DFT results

gas-phase dipolar dissociation e⁻ + Sb(SiH3) → SiH3⁺ + Sb⁻ + e⁻ | B2GP-PLYP-D3(BJ)//ωB97X-D3(BJ) (remark: not checked against measurements) | thermochemical threshold energy at 0 K 9.23 eV
unsupported (110) slab of rutile TiO2 (space group P42/mnm) containing 4 cation layers, in-plane lattice constants optimized, areas taken before relaxation, unpassivated | HSE06 on r2SCAN+rVV10 geometries (remark: not checked against measurements; the k-mesh can miss a band edge) | electron affinity (from the bulk band edge, mean of both faces) 4.82 eV
aqueous deprotonation with ligand loss [Fe(C4H4O6)(H2O)4]⁺ → [Fe(C4H3O6)(H2O)3] + H2O + H⁺, ligand, in any protonation state: L-tartrate | ωB97M-V/SMD//B3LYP-D4 with no outer waters and a literature proton hydration energy (remark: this method missed its lab check; the method's mean absolute error on like measurements is 4.1 log units) | pKa at 25 °C -2.4 | standard Gibbs energy of reaction at 25 °C -13.7 kJ/mol
the reaction Si2H6* → SiH3SiH2* + H* on Mo(110) precovered with 10.7 F per nm², 1.12 nm² cell | harmonic transition-state theory on r2SCAN+rVV10//rev-vdW-DF2 (remark: the same calculation in rev-vdW-DF2 missed its lab check on clean surfaces' barriers; the layer rearranges into a higher form than its reference, and a lower one may exist; the layer has a lower arrangement that the search missed) | log10 of the backward rate constant in s⁻¹ (300 °C, per site at unit coverages) -6.6
amorphous indium zinc oxide with an atomic In:Zn ratio of 1:3, O atom (neighbours Zn at 1.87 Å (which has 3 O), Zn at 2.06 Å (5 O), In at 2.09 Å (5 O), Zn at 2.13 Å (5 O); 2.45 Å from the defect) at an O vacancy (charge +2; the missing O was bonded to 1 In and 3 Zn; nearest metals Zn at 2.0 Å, Zn at 2.3 Å, In at 2.6 Å, Zn at 2.7 Å and Zn at 3.3 Å) | LAK with a full core hole on r2SCAN geometries (remark: such values missed their lab check; a learned potential made the glass) | shift of the onset of the O K-edge absorption (relative to the same atom without the defect) -0.02 eV | shift of the centroid of the O K-edge absorption (relative to the same atom without the defect) 0.13 eV
a-SiO2 with an OH site density of 4.1 sites/nm², reaction O-H* + Ru(dmbd)(CO)3 → O-Ru(CO)3(dmbd·H)* (Ru(dmbd)(CO)3 = tricarbonyl(2,3-dimethylbutadiene)ruthenium) at a full inhibitor layer of (dimethylamino)trimethylsilane (bound by SiMe3(NMe2) + H* → SiC3H9* + C2H7N; 2.8 per nm²), less one molecule per cell,, 1.45 nm² supercell, gas pressure 10 Pa | transition-state theory on r2SCAN+rVV10 (remark: not checked against measurements; one patch of a glass that a learned potential made; the slab has a lower form; with estimated vibrations) | Arrhenius activation energy of the reaction from the adsorbed state (250 °C) 2.16 eV | log10 of the prefactor of the reaction from the adsorbed state in s⁻¹ (250 °C) 11.1 | log10 of the rate constant of the reaction from the adsorbed state in s⁻¹ (250 °C) -9.7 | log10 of the reverse rate constant in s⁻¹ (250 °C) 1.4 | log10 of the forward rate per site in s⁻¹, ignoring the reverse reaction (250 °C) -18.9
one Na atom on free-standing monolayer h-BN with a single B vacancy, at 6% biaxial tension | HSE06+rVV10 on r2SCAN+rVV10 geometries (remark: not checked against measurements; leaving the opening costs more) | barrier to pass through the sheet from where it lands 1.51 eV
wurtzite GaN (P63mc), native nitrogen interstitial, charge 0, Cs symmetry, local vibrational mode: the 2nd highest of 4, mostly of atoms other than the defect's N | r2SCAN | share of the mode's kinetic energy (on an N 1.35 Å from the defect's N) 0.87 | share of the mode's kinetic energy (on a nearby Ga) 0.03